Simulation summary

| crystal | symmetry | system | method | remark | result |
|---|---|---|---|---|---|
| Na2LiRh3S6 | R-3 | - | DFT-PBEsol | - | heat of formation -0.8 eV/atom |
| ScZr3Cu4 | P4/mmm, No. 123 | (110) surface, 6.8 Å thick film | DFT-HSE06 | - | calculated bandgap 0.0 eV |
| Ta5Mo4Co | P4/mmm | - | DFT-PBEsol | - | stiffness matrix element C33 403.5 GPa; stiffness matrix element C44 60.23 GPa; ν_VRH 0.348; longitudinal sound speed in the polycrystalline material 5.012 km/s; aggregate shear-wave velocity VS 2.420 km/s; Debye temperature (elastic) 322.4 K |
| GaSnBi | - | (110) film, about 12 Å thick | DFT-HSE06 | doubtful | density of states within about 0.2 eV of the Fermi energy 0.356 states/eV per atom |